Computed values

bare, unpassivated (10-10) GaN, surface Ga atom (bonded to 3 N, and to N of the adsorbate; level with the adsorbate-free surface's top heavy atom) beside intact adsorbed NH3, coverage 1.01 per nm² by HSE06 ΔSCF on r2SCAN+rVV10 geometries (remark: its lab check passed, but had no case like this) -> Ga 2p3/2 binding energy shift relative to the substrate peak 0.40 eV
amorphous InGaZnO4 with 6.9 OH per nm², surface Ga atom (bonded to 4 O; 4.7 Å below the adsorbate-free surface's top heavy atom) beside the adsorbed product of the step O-H* + O-AlCl2* → (O)2AlCl* + HCl (earlier: AlCl3 monomer binds at O-H and loses Cl as HCl), coverage 0.86 per nm² by HSE06 ΔSCF on r2SCAN+rVV10 geometries (remark: its lab check passed, but had no case like this; one small patch, and a learned potential made the glass; the surface is metastable, as it has a lower form; the product may have lower forms) -> Ga 2p3/2 binding energy shift relative to the substrate peak -0.20 eV
bare (010) face of beta-Ga2O3, surface Ga atom (bonded to 3 O, and to Cl of the adsorbate; 0.1 Å below the adsorbate-free surface's top heavy atom; one of 4 alike) beside reacted Si2Cl6 (split into Cl4Si2 (on O) and 2 × Cl (on Ga)), coverage 0.73 per nm² by r2SCAN ΔSCF on r2SCAN+rVV10 geometries (remark: its lab check passed, but had no case like this; the surface is metastable, as it has a lower form; other products may be lower) -> Ga 2p3/2 binding energy shift relative to the substrate peak 0.32 eV, Ga 2p3/2 BE shift from the substrate line (initial-state part only) 0.40 eV, ΔBE_final(Ga 2p3/2) vs. substrate peak -0.08 eV